Within r²SCAN, ZrHf3Si2 (space group #42) is found to have a reflectance at 450 nm of 47 %, a reflectance at 550 nm of 49 %, a reflectance at 633 nm of 50 % and a reflectance at 650 nm of 50 %.
Within r²SCAN, Al3Pt4Sc2 (space group #64) is found to have a reflectance at 450 nm of 43 %, a reflectance at 550 nm of 49 %, a reflectance at 633 nm of 56 % and a reflectance at 650 nm of 57 %.
Sr2LaPt9 (space group R-3m) was studied in r²SCAN, where its reflectance at 450 nm equals 55 %, its reflectance at 550 nm equals 59 %, its reflectance at 633 nm equals 62 % and its reflectance at 650 nm equals 62 %.
Ga3Ca3Si2 (space group #63) was studied in r²SCAN, where its reflectance at 450 nm equals 49 %, its reflectance at 550 nm equals 46 %, its reflectance at 633 nm equals 44 % and its reflectance at 650 nm equals 45 %.
Within r²SCAN, Sc6Ge2SiTe3 (space group #12) is found to have a reflectance at 450 nm of 40 %, a reflectance at 550 nm of 39 %, a reflectance at 633 nm of 44 % and a reflectance at 650 nm of 45 %.
Within r²SCAN, InZn5 (space group #65) is found to have a reflectance at 450 nm of 81 %, a reflectance at 550 nm of 78 %, a reflectance at 633 nm of 91 % and a reflectance at 650 nm of 93 %.
Within r²SCAN, AuRhBa2 (space group #11) is found to have a reflectance at 450 nm of 51 %, a reflectance at 550 nm of 50 %, a reflectance at 633 nm of 49 % and a reflectance at 650 nm of 49 %.
Zr4CaN5 (space group #71) was studied in r²SCAN, where its reflectance at 450 nm equals 8 %, its reflectance at 550 nm equals 67 %, its reflectance at 633 nm equals 81 % and its reflectance at 650 nm equals 83 %.
AlY3Si3 (space group #63) was studied in r²SCAN, where its reflectance at 450 nm equals 46 %, its reflectance at 550 nm equals 46 %, its reflectance at 633 nm equals 50 % and its reflectance at 650 nm equals 51 %.
SnPdRhLa (space group #164) was studied in r²SCAN, where its reflectance at 450 nm equals 45 %, its reflectance at 550 nm equals 45 %, its reflectance at 633 nm equals 49 % and its reflectance at 650 nm equals 50 %.
Within r²SCAN, Pt6Cu5Si (space group Immm) is found to have a reflectance at 450 nm of 56 %, a reflectance at 550 nm of 57 %, a reflectance at 633 nm of 59 % and a reflectance at 650 nm of 59 %.
Within r²SCAN, MnAl (space group Pnma) is found to have a reflectance at 450 nm of 49 %, a reflectance at 550 nm of 48 %, a reflectance at 633 nm of 51 % and a reflectance at 650 nm of 52 %.
half-Heusler BiPtGd was studied in r2SCAN+rVV10, where its reflectance at 450 nm equals 45 %, its reflectance at 550 nm equals 51 %, its reflectance at 633 nm equals 48 % and its reflectance at 650 nm equals 48 %.
Within r²SCAN, Ag2CaSr (space group #123) is found to have a reflectance at 450 nm of 49 %, a reflectance at 550 nm of 52 %, a reflectance at 633 nm of 47 % and a reflectance at 650 nm of 46 %.
CrFeAl (space group I4mm) was studied in r²SCAN, where its reflectance at 450 nm equals 53 %, its reflectance at 550 nm equals 56 %, its reflectance at 633 nm equals 54 % and its reflectance at 650 nm equals 53 %.
Within r²SCAN, ZnAu2Y3 (space group #123) is found to have a reflectance at 450 nm of 39 %, a reflectance at 550 nm of 46 %, a reflectance at 633 nm of 48 % and a reflectance at 650 nm of 49 %.
Within r²SCAN, Pd2NbGe3 (space group #26) is found to have a reflectance at 450 nm of 49 %, a reflectance at 550 nm of 50 %, a reflectance at 633 nm of 52 % and a reflectance at 650 nm of 52 %.
Within r²SCAN, Pd4BaAs3 (space group #123) is found to have a reflectance at 450 nm of 38 %, a reflectance at 550 nm of 58 %, a reflectance at 633 nm of 64 % and a reflectance at 650 nm of 66 %.
Pd5GeP (space group #123) was studied in r²SCAN, where its reflectance at 450 nm equals 58 %, its reflectance at 550 nm equals 61 %, its reflectance at 633 nm equals 61 % and its reflectance at 650 nm equals 60 %.
La4O3N (space group #65) was studied in r²SCAN, where its reflectance at 450 nm equals 4 %, its reflectance at 550 nm equals 60 %, its reflectance at 633 nm equals 77 % and its reflectance at 650 nm equals 80 %.
Au2PtCa (space group #123) was studied in r²SCAN, where its reflectance at 450 nm equals 54 %, its reflectance at 550 nm equals 57 %, its reflectance at 633 nm equals 67 % and its reflectance at 650 nm equals 69 %.
Ba2LaRh9 (space group R-3m) was studied in r²SCAN, where its reflectance at 450 nm equals 55 %, its reflectance at 550 nm equals 61 %, its reflectance at 633 nm equals 62 % and its reflectance at 650 nm equals 63 %.
TiRhIr4 (space group Cmmm) was studied in r²SCAN, where its reflectance at 450 nm equals 68 %, its reflectance at 550 nm equals 67 %, its reflectance at 633 nm equals 68 % and its reflectance at 650 nm equals 68 %.
Within r2SCAN+rVV10, YLa4P5 (space group #87) is found to have a reflectance at 450 nm of 32 %, a reflectance at 550 nm of 31 %, a reflectance at 633 nm of 34 % and a reflectance at 650 nm of 34 %.